Simulation summary

HSE06 run on LiSr3Ru2O9 (P-3, No. 147), W dopant on a Sr site (site 1 of 2), 1 of 9 replaced finished: density of states N(E) averaged over approximately E_F ± 0.4 eV = 0.236 states/eV per atom